DFT results

Within ωB97M-V/SMD//B3LYP-D4, aqueous-phase Ge–Cl scission of Ge(OH)₃-Cl by HF (plus 3 explicit H2O, etchant conc. 1 M, proceeding associatively) (remark: this method missed its lab check) is found to have an electronic energy of the pre-reaction complex with respect to the separated reactants of -35.3 kJ mol⁻¹, a ΔE_elec of TS1 (Ge–F formation, H transfer) vs. separated reactants of -27.6 kJ mol⁻¹, a relative electronic energy of the first intermediate (adduct, separated reactants = 0) of -62.1 kJ mol⁻¹, a ΔE_elec of the H-transfer transition state TS2 vs. separated reactants of -48.3 kJ mol⁻¹, a ΔE_elec of INT2 (adduct) vs. separated reactants of -55.8 kJ mol⁻¹ and an electronic energy of TS3 (Ge–Cl bond cleavage and H transfer) relative to separated reactants of -32.8 kJ mol⁻¹.
Within ωB97M-V/SMD//B3LYP-D4, the aqueous cleavage of the Si-N bond of Si(NH2)-NH at a corner of the cage Si4(NH)6, whose other corners bear H (a cluster model of silicon nitride) by acid hydrolysis with H3O⁺ (3 further explicit waters, etchant at 1 mol/L, associative path) (remark: this method missed its lab check) is found to have an electronic energy of the pre-reaction complex with respect to the separated reactants of -84.1 kJ mol⁻¹, an electronic energy of the first saddle point (Si–O bond formation) measured from the separated reactants of -77.8 kJ mol⁻¹, an electronic energy change on forming the intermediate adduct from the isolated reactants of -98.3 kJ mol⁻¹, an electronic energy change from the isolated reactants to transition state 2 (Si-N bond dissociation) of -88.8 kJ mol⁻¹ and an E_elec(PC) rel. to isolated reactants of -224.4 kJ mol⁻¹.
the wet-etch step in which aqueous OH⁻ breaks the Ge-Sn bond of the GeSn cluster model Ge(OH)₃-SnH₃ (plus 3 explicit H2O, etchant conc. 1 M, proceeding associatively) was studied in ωB97M-V/SMD//B3LYP-D4 (remark: this method missed its lab check), where its electronic energy of the pre-reaction complex with respect to the separated reactants equals -66.7 kJ mol⁻¹, its electronic energy of the first saddle point (Ge–O bond formation) measured from the separated reactants equals -44.9 kJ mol⁻¹, its relative electronic energy of the first intermediate (adduct, separated reactants = 0) equals -70.1 kJ mol⁻¹, its electronic energy change from the isolated reactants to transition state 2 (Ge-Sn bond dissociation) equals -27.1 kJ mol⁻¹, its electronic energy of the second intermediate (bond cleaved, new group on the central atom) relative to the separated reactants equals -45.7 kJ mol⁻¹ and its electronic energy ΔE of the third TS (transfer of H) measured from the isolated reactants equals 11.6 kJ mol⁻¹.
HF-facilitated water attack on cluster-modeled SiO₂ (Si(OH)₃-OSiH₃) with Si-O bond rupture in an aqueous medium (plus 3 explicit H2O, etchant conc. 1 M, proceeding associatively) was studied in ωB97M-V/SMD//B3LYP-D4 (remark: this method missed its lab check), where its electronic energy of the pre-reaction complex with respect to the separated reactants equals -48.5 kJ mol⁻¹, its electronic energy of the first saddle point (Si–O bond formation) measured from the separated reactants equals -8.1 kJ mol⁻¹, its relative electronic energy of the first intermediate (adduct, separated reactants = 0) equals -14.7 kJ mol⁻¹, its ΔE_elec of the H-transfer transition state TS2 vs. separated reactants equals 11.4 kJ mol⁻¹, its ΔE_elec of INT2 (adduct) vs. separated reactants equals 3.7 kJ mol⁻¹ and its electronic energy ΔE of the third TS (transfer of H) measured from the isolated reactants equals 12.8 kJ mol⁻¹.